GGA-PBEsol predicts that cubic SnTe2 (space group Pa-3) (+3% biaxial strain in the (111) plane, other dimensions held) (remark: doubtful) has a D(E) averaged from about 0.4 eV below to about 0.4 eV above E_F of 0.533 states/eV per atom. r²SCAN predicts that KLiAgF6 (space group P-31c) (remark: doubtful: the average over energy may be far from the value at the Fermi level itself, and can even change the other way) has a D(E) averaged from about 0.4 eV below to about 0.4 eV above E_F of 0.607 states/eV per atom. r²SCAN predicts that tetragonal CrPt12Zn3 (space group P4/mmm) (-1% biaxial strain in the (001) plane) has a D(E) averaged from about 0.4 eV below to about 0.4 eV above E_F of 0.787 states/eV per atom, a degree of spin polarisation around E_F of 13.28 %, a maximum site-projected spin moment of 2.998 μB, an E_strain of 2.686 meV/atom and a direction-averaged in-plane stress σ_ip (positive for tension) of -3.044 GPa. HSE gives trigonal ordered In2.5Al0.5N2P (space group P3m1) (+2% uniaxial strain along [11-20]) a D(E) averaged from about 0.4 eV below to about 0.4 eV above E_F of 0.054 states/eV per atom.